Mo (space group Im-3m), ordered alloy with Au on 1 of 16 Mo sites, neutral Mo15Au cell of symmetry Pm-3m, in tension along [100], other stresses relaxed / r2SCAN / length of the most stretched Mo–Mo bond at 0% tensile strain: 3.221 angstrom / length of the most stretched Mo–Mo bond at 1% tensile strain: 3.258 angstrom / length of the most stretched Mo–Mo bond at 2.5% tensile strain: 3.314 angstrom / length of the most stretched Mo–Mo bond at 5% tensile strain: 3.411 angstrom / length of the most stretched Mo–Mo bond at 7.5% tensile strain: 3.508 angstrom / length of the most stretched Mo–Mo bond at 10% tensile strain: 3.608 angstrom